Calculated properties

SrIr2Ga5 (Immm) was studied in r²SCAN, where its incompressibility equals 72 GPa.
orthorhombic Sr4NF5 (Immm, orthorhombic) was studied in r²SCAN, where its incompressibility equals 61 GPa.
Within r²SCAN, tetragonal CaAu2ZnGa (I-4m2, tetragonal) is found to have an incompressibility of 80 GPa.
Within r²SCAN, hexagonal YNiAl (P-62m, hexagonal) is found to have an incompressibility of 99 GPa.
orthorhombic La2Au3Sn (Pmm2, orthorhombic) was studied in r²SCAN, where its incompressibility equals 78 GPa.
Within r²SCAN+U, Sr3CaMnO6 (R-3c) is found to have an incompressibility of 114 GPa.
Within r²SCAN, In2Ga9Al (P4/mmm) is found to have an incompressibility of 53 GPa.
orthorhombic La7VO7Se5 (Cmcm, orthorhombic) was studied in r²SCAN, where its incompressibility equals 77 GPa.
monoclinic CuTeSe4 (P2/c, monoclinic) was studied in r²SCAN+rVV10, where its incompressibility equals 35 GPa.
orthorhombic HoRhSi (Pnma, orthorhombic) was studied in r²SCAN, where its incompressibility equals 137 GPa.
Within r²SCAN, monoclinic Ho2CoGe2 (C2/m, monoclinic) is found to have an incompressibility of 99 GPa.
triclinic C14H20CoCuN4O12 (P-1, triclinic) was studied in r²SCAN+rVV10, where its incompressibility equals 25 GPa.